DFT results

At the PBEsol level, Ni2PtAu9 (No. 12) shows a formation energy of 0.06 eV per atom.
At the PBEsol level, AuGaSe2 (No. 84) (+2% (110) biaxial strain) (remark: without LO-TO splitting) shows a highest zone-center phonon of 275 cm⁻¹.
At the r2SCAN level, Sr2BiF2 (No. 139) shows a density of states within about 0.2 eV of the Fermi level of 0.146 states/eV per atom.
At the PBEsol level, Au4BrCl3 (Amm2) (remark: doubtful) shows a hole mass (harmonic mean over directions) of 0.315 m_e.
At the HISS level, BaIrAsO6 (No. 149) shows a volume of 14.1 Å³ per atom.
According to PBEsol, Sc2CAs (No. 194) has an elastic constant C33 of 229.5 GPa, an elastic constant C44 of 80.54 GPa, a Poisson's ratio (Hill average) of 0.262, a longitudinal speed of sound in a polycrystal of 6.739 km/s, a transverse speed of sound in a polycrystal of 3.829 km/s and an elastic Debye temperature of 505.0 K.
According to r2SCAN, CuNiSn4 (No. 123) has a density of states within about 0.2 eV of the Fermi level of 0.343 states/eV per atom, a Drude plasma energy (mean over directions) of 6.448 eV, a Drude plasma energy (in the basal plane) of 6.232 eV, a Drude plasma energy (along c) of 6.859 eV, a resistivity times mean free path, ρλ (mean over directions) of 11.71 10⁻¹⁶ Ω m² and a resistivity times mean free path, ρλ (in the basal plane) of 12.31 10⁻¹⁶ Ω m².
At the rVV10 level, Sn2STe3 (P-3m1) shows a density of states within about 0.4 eV of the Fermi level of 0.636 states/eV per atom.